Bi6CdO4(PO4)4 (P-1, No. 2); r²SCAN; net magnetization: 0.00 μB/atom
RbAgTe (P-1, No. 2); the study of doping limits (r2SCAN+rVV10, against HSE06's band edges); VBM-referenced Fermi energy at the hole-doping limit: 0.05 eV; n-type pinning energy below the CBM: 0.99 eV; lower of the two doping limits, each measured into the gap from its band edge: 0.05 eV
Ag2S (silver sulphide) (P2_12_12_1, No. 19), H in an interstitial position (H_i); a hydrogen-like model (on r2SCAN's band mass) (remark: a hydrogen-like estimate); donor ionization energy: 0.01 eV; distance of the deepest charge transition level from the closer band edge: 0.01 eV
AlCrO3 (R3c); r2SCAN, without spin-orbit coupling, over all directions; m_e*: 2.98 m_0
Rb22Zn5As10O(1-20) slab (P-1, No. 2); r2SCAN+rVV10 (remark: perhaps lowered by a distortion); surface formation energy: 0.31 J m-2
CsLi3Ba4As3 (P-6m2); r2SCAN+rVV10; ρ: 3.88 g/cm3; energy relative to competing phases: 18 meV/atom; energy of cohesion: 3.11 eV/atom; DOS at E_F: 0.20 per eV per atom
LuHfTaO6 (Pc); HSE; calculated smallest valence-to-conduction band separation at the same k-point: 5.16 eV; ρ: 9.78 g/cm3; energy relative to competing phases: 46 meV/atom
CaHf2SiO7 (Cmcm, No. 63); HSE; calculated electronic band gap: 5.97 eV